Simulation summary

compound  space group  functional  mean first-shell distance ⟨R⟩ for the Ge site [Å]
AsBi₂Ge₈P₃  Pm  r2SCAN meta-GGA  2.750
Ge2C3  C2/m  r2SCAN meta-GGA  1.979